## tetragonal Ba2BiSbF2 in P-4m2, #115
r²SCAN+rVV10 results
net spin moment: 0.00 μ_B/atom